DFT results

Crystal	Case	Method	Remark	⁷¹Ga C_Q [MHz]
amorphous In-Ga-Zn oxide (In:Ga:Zn = 3:2:1)	Ga atom (bonded to 4 O; 2.33 Å from the defect) at interstitial H (charge +1; as a hydroxyl; nearest metals Ga at 2.3 Å, Zn at 2.5 Å, Ga at 2.7 Å, In at 2.7 Å and Ga at 3.0 Å)	HSE06 on r2SCAN geometries	such values missed their lab check; a learned potential made the glass	-17.0